Hf4ZrSe6Te4 (space group P3m1), As(Te) (site 2 of 4), substitution level 1/12 by HSE06+D3(BJ) => mean density of states in a window of roughly ±0.4 eV centred on EF 0.106 states/eV per atom
BaZn5 intermetallic (space group Cmcm), Ca(Ba), substitution level 1/4 by r2SCAN => mean density of states in a window of roughly ±0.4 eV centred on EF 0.368 states/eV per atom
Hf2MoRu intermetallic (space group P4/mmm), Mn(Ru), substitution level 1/8 by r2SCAN => mean density of states in a window of roughly ±0.4 eV centred on EF 0.905 states/eV per atom
W3VS5Se3 (space group Pm), neutral v(Se) (site 1 of 3), 24-site supercell by rVV10 => mean density of states in a window of roughly ±0.4 eV centred on EF 0.373 states/eV per atom
TlCr3Se5 (space group P-1), Mn substituting for Cr (site 3 of 4), 1 in 12 by LDA => mean density of states in a window of roughly ±0.4 eV centred on EF 0.311 states/eV per atom, spin polarisation in the vicinity of the Fermi level 73.34 %, total magnetic moment per cell 36.96 Bohr magnetons, highest spin magnetic moment among all atomic sites 3.988 Bohr magnetons
FePtPdCu intermetallic (space group I-4m2), Au(Pt), substitution level 1/8 by r2SCAN => mean density of states in a window of roughly ±0.4 eV centred on EF 0.413 states/eV per atom, spin polarisation in the vicinity of the Fermi level -41.72 %, total magnetic moment per cell 31.54 Bohr magnetons, highest spin magnetic moment among all atomic sites 3.461 Bohr magnetons
Sr2Cu4AsSb3 (space group P-4m2), neutral V(Sr), 30-site supercell by vdW-DF-cx => mean density of states in a window of roughly ±0.4 eV centred on EF 0.346 states/eV per atom
Ge4C (space group P-1), Ga substituting for Ge (site 1 of 4), 1 in 24 by HSEsol => mean density of states in a window of roughly ±0.4 eV centred on EF 0.082 states/eV per atom
titanium niobium nitride Ti4Nb3N7 (space group C2/m), neutral V(N) (site 4 of 4), 42-site supercell by HISS => mean density of states in a window of roughly ±0.4 eV centred on EF 0.270 states/eV per atom
tantalum niobium tungsten sulfide TaNbW2S8 (space group P3m1), neutral V(W) (site 1 of 2), 36-site supercell by HISS => mean density of states in a window of roughly ±0.4 eV centred on EF 0.299 states/eV per atom
TiSi2 (space group P3212), Li substituting for Si, 1 in 18 by HSE03 => mean density of states in a window of roughly ±0.4 eV centred on EF 0.384 states/eV per atom
Nb5Ir4Zn (space group P4/mmm), neutral Nb vacancy (site 1 of 3), 40-atom cell by r2SCAN => mean density of states in a window of roughly ±0.4 eV centred on EF 0.702 states/eV per atom
zirconium molybdenum carbide Zr2Mo2C3 (space group R3m), neutral Zr(i), 28-site supercell by OFR2 => mean density of states in a window of roughly ±0.4 eV centred on EF 0.415 states/eV per atom
La5Ir2Zn5 intermetallic (space group C2/m) by MS-PBEl => mean density of states in a window of roughly ±0.4 eV centred on EF 0.828 states/eV per atom
yttrium bismuth oxide Y6BiO12 (space group R-3), S(O) (3-fold site), doped with 8.33% sulfur by HSE06 => mean density of states in a window of roughly ±0.4 eV centred on EF 0.120 states/eV per atom
titanium tungsten silicide Ti3WSi8 (space group C222), In(Si) (next to 9 Si, 4 Ti and 1 W), substitution level 1/16 by PBEsol => mean density of states in a window of roughly ±0.4 eV centred on EF 0.327 states/eV per atom